DFT results

p(2×1)-O/Mo(110) (0.5 ML, threefold hollow), Cl atom (bonded to 3 Mo of the surface) of reacted Si(nPr)Cl3 (split into C3H7Cl2Si (on O) and Cl (on Mo)), adsorbed at a surface density of 0.89 × 10¹⁴ per cm² by RPBE ΔSCF on r²SCAN+rVV10 geometries (remark: its lab check passed, but had no case like this; other products may be lower) → binding energy of the Cl 2p3/2 photoemission line (zero at the Fermi level, calibrated using one measured line) 199.14 eV
(101) surface of α-cristobalite SiO2 with a single-silanol density of 4.9 nm⁻², Cl atom (bonded to Al; accepting an H bond from O; one of 2 alike) of intact adsorbed AlCl3, adsorbed at a surface density of 0.61 × 10¹⁴ per cm² by PBEsol ΔSCF on r²SCAN+rVV10 geometries (remark: its lab check passed, but had no case like this) → BE(Cl 2p3/2) relative to E_vac of the surface prior to adsorption (single-line experimental calibration) 205.02 eV
hydroxylated m-HfO2(001) at a bridging OH coverage of 7.6 nm⁻², Cl atom (in Cl3Hf; bonded to Hf, and to Hf of the surface; accepting an H bond from O) of the adsorbed product of the step O-H* + HfCl4 → O-HfCl3* + HCl, adsorbed at a surface density of 0.95 × 10¹⁴ per cm² by r²SCAN ΔSCF on r²SCAN+rVV10 geometries (remark: its lab check passed, but had no case like this; the product may have lower forms) → BE(Cl 2p3/2) relative to E_vac of the surface prior to adsorption (single-line experimental calibration) 204.18 eV
bare Si(100), with buckled dimers (p(2×2)), Cl atom (in Cl2MoO; bonded to Mo; Cl-Mo 2.32 Å) of reacted MoOCl4 (split into Cl2MoO (on Si) and 2 × Cl (on Si)), coverage 0.85 per nm² by HSE06 ΔSCF on r²SCAN+rVV10 geometries (remark: its lab check passed, but had no case like this; other products may be lower; less sure, as electrons probably drifted into a level that the hole pulls down) → BE(Cl 2p3/2) relative to E_vac of the surface prior to adsorption (single-line experimental calibration) 204.20 eV
O(2×2)/Ru(0001) surface with hcp-site O at 1/4 ML coverage, Cl atom (bonded to Ta, and to Ru of the surface; one of 2 alike) of intact adsorbed TaCl5, adsorbed at a surface density of 0.99 × 10¹⁴ per cm² by PBEsol ΔSCF on r²SCAN+rVV10 geometries (remark: its lab check passed, but had no case like this) → binding energy of the Cl 2p3/2 photoemission line (zero at the Fermi level, calibrated using one measured line) 198.84 eV
(111) surface of iridium with 25% of its fcc hollows occupied by oxygen in a 2×2 superstructure, Cl atom (bonded to Ir of the surface; one of 3 alike) of reacted GeCl4 (split into ClGe (on Ir) and 3 × Cl (on Ir)), adsorbed at a surface density of 0.98 × 10¹⁴ per cm² by PBEsol ΔSCF on r²SCAN+rVV10 geometries (remark: its lab check passed, but had no case like this; other products may be lower) → binding energy of the Cl 2p3/2 photoemission line (zero at the Fermi level, calibrated using one measured line) 197.09 eV
clean (0001)-oriented α-Al2O3 surface, Cl atom (bonded to Al of the surface) of reacted BCl3 (split into BCl2 (on Al and O) and Cl (on Al)), adsorbed at a surface density of 0.73 × 10¹⁴ per cm² by HSE06 ΔSCF on r²SCAN+rVV10 geometries (remark: its lab check passed, but had no case like this; other products may be lower) → BE(Cl 2p3/2) relative to E_vac of the surface prior to adsorption (single-line experimental calibration) 203.25 eV